Simulation summary

According to r2SCAN, Y2Ni2AlGa3 (Cm) has a density of states within about 0.4 eV of the Fermi level of 0.392 states/eV per atom, a shear modulus (Hill average) of 57.70 GPa, a Young's modulus (Hill average) of 145.0 GPa, an energy of mixing from YNiGa2 and YNiAl2 in the Cmcm structure of -1.111 meV/atom, a Poisson's ratio (Hill average) of 0.256 and a longitudinal speed of sound in a polycrystal of 5.253 km/s. According to PBEsol, Hf2Ag5Au3 (Amm2) (remark: doubtful: it relaxed to a cell whose proportions differ from the given one's by over 8%) has a density of states within about 0.4 eV of the Fermi level of 0.483 states/eV per atom and an energy of mixing from HfAu4 and HfAg4 in the I4/mmm structure of -1.337 meV/atom. According to PBEsol, a zinc-on-iron substitution (ZnFe) in KLaFe2O6 (P4/mmm) (1 in every 8 substituted) has a density of states within about 0.4 eV of the Fermi level of 0.244 states/eV per atom, a spin polarisation near the Fermi level of -24.31 %, a net spin moment of the cell of 22.04 μB and a largest spin moment on one atom of 2.510 μB. According to PBEsol, Mg2La3C (P2/m) (remark: doubtful: the average over energy may be far from the value at the Fermi level itself, and can even change the other way) has a density of states within about 0.4 eV of the Fermi level of 0.857 states/eV per atom. At the r2SCAN+SOC level, La2Pd6Sn (P-3) (remark: doubtful: the average over energy may be far from the value at the Fermi level itself, and can even change the other way) shows a density of states within about 0.4 eV of the Fermi level of 0.504 states/eV per atom. According to PBEsol, a boron-on-nitrogen substitution (BN) (next to 3 Hf and 3 Zr) in HfZrNbN2 (R3m) (12.5% B doping) has a density of states within about 0.4 eV of the Fermi level of 0.391 states/eV per atom. At the AM05 level, Ti2NbAl3 (Cmmm) shows a density of states within about 0.4 eV of the Fermi level of 0.708 states/eV per atom. According to PBEsol, FePt4Ni3 (I4/mmm) has a density of states within about 0.4 eV of the Fermi level of 1.173 states/eV per atom, a spin polarisation near the Fermi level of -31.04 % and a largest spin moment on one atom of 3.111 μB.